Within HSE06, Rh substituting for vanadium in Ba3V2O8 (space group R-3m) (1 out of 4) is found to have a unit-cell edge length a of 5.829 Å, a unit-cell edge length c of 21.27 Å, an average of the 4 shortest interatomic distances from the doping site of 1.815 Å and a volume change per atom of 1.081 %.
Within PBEsol, S substituting for O (5-fold site) in orthorhombic SrSnO3 (space group Pnma) (8.33% S doping) is found to have a unit-cell edge length a of 5.883 Å, a b of 8.140 Å, a unit-cell edge length c of 5.865 Å, an average of the 2 shortest interatomic distances from the doping site of 2.394 Å and a volume change per atom of 6.066 %.
As substituting for Bi in Ba2Bi (space group I4/mmm) (1 out of 10) was studied in r²SCAN, where its unit-cell edge length a equals 5.296 Å, its unit-cell edge length c equals 19.14 Å, its average of the 9 shortest interatomic distances from the doping site equals 3.647 Å and its volume change per atom equals -1.618 %.
Within r²SCAN, Ti4CrGa3 (space group I4/mmm) is found to have a unit-cell edge length a of 4.338 Å and a unit-cell edge length c of 12.76 Å.